Simulation summary

DFT (r2SCAN) gives an atomically thin sheet of WVS4 (Pmmn) (1 ML) a density of states at the Fermi energy of 0.430 states/eV per atom.